At the r²SCAN+rVV10 level, Cs2KCd2Br7 (space group I4/mmm) shows a DOS effective mass m_d* of the conduction band of 0.46 m_0, a conduction-band effective DOS at room temperature of 7.8e+18 cm^-3, a CB1–CB2 separation of 1.37 eV, a hole eff. mass of 3.3 m_0, a hole DOS mass m_dh of 6.8 m_0 and an effective DOS N_v (T = 300 K) of 4.5e+20 cm^-3.
According to r²SCAN+U+rVV10, Mn2RhO6 (space group No. 162) has a magnetic moment at the Mn site of 2.70 μ_B, a magnetic moment at the Rh site of -0.50 μ_B and a magnetic moment at the O site of -0.08 μ_B.